Computed values

At the rev-vdW-DF2 level, subsurface interstitial N under the Cu(100) surface (the most weakly bound atom of an adsorbed layer of 5.1 N atoms/nm² (3 per cell), with the others left on the surface, most stable site up to 2.15 Å deep) shows a height h of N above the top atoms of the bare surface of -0.40 angstrom, a nearest-neighbor N–Cu distance of 1.85 angstrom, a d(N–N) to the nearest other atom of the adlayer of 3.55 angstrom and a N Bader charge of -1.12 e.